Computed values

| compound | symmetry | functional | effective density of states in the valence band at 300 K [cm^-3] | energy separation to the next valence band of the same spin [eV] | absolute energy difference between the majority- and minority-spin VBMs [eV] |
|---|---|---|---|---|---|
| VLa7O7Se5 | Cmcm, no. 63 | r2SCAN meta-GGA | 3.5e+20 | 0.00 | 0.41 |
| PbZnMnF6 | P-31c | r2SCAN+U | 1.5e+20 | 0.02 | 1.32 |
| Eu6TeO12 | R-3, no. 148 | r2SCAN meta-GGA | 3.7e+20 | 0.00 | 1.25 |
| CrSn2V3P6O24 | P1, no. 1 | r2SCAN+U | 1e+21 | 0.00 | 1.39 |
| Fr2NbAtBr5 | I4mm | r2SCAN+rVV10 | 2.8e+19 | 1.52 | 1.05 |
| HgMn4Br8 | R-3m | r2SCAN+U+rVV10 | 1e+20 | 0.67 | 0.17 |
| Tc2CdSrO8 | I-4, no. 82 | r2SCAN meta-GGA | 1.1e+21 | 2.78 | 0.04 |
| Ba4CrSn3O12 | Im-3m | r2SCAN+U | 1.5e+20 | 0.00 | 0.37 |
| rhombohedral GdCr3B4O12 | - | r2SCAN+U | 1.4e+20 | 0.04 | 0.93 |
| RhIn3Li3O8 | R-3m, no. 166 | r2SCAN meta-GGA | 6.9e+20 | 0.00 | 0.23 |
| CrCaRbO4 | P2_1/m, no. 11 | r2SCAN+U | 6.3e+20 | 0.07 | 2.34 |
| OsFr2Cl6 | Fm-3m, no. 225 | r2SCAN+rVV10 | 1.1e+21 | 1.72 | 0.50 |
| TiAlLa3S7 | P6_3, no. 173 | r2SCAN meta-GGA | 2.6e+20 | 0.00 | 1.88 |
| Na3CmCl6 | R3 | r2SCAN+rVV10 | 1.5e+20 | 0.00 | 0.60 |
| GdFeO3-type MnBiO3 | - | r2SCAN+U | 1.5e+20 | 0.35 | 0.73 |
| VZrO4 | I4_1md, no. 109 | r2SCAN+U | 1.4e+20 | 0.00 | 1.14 |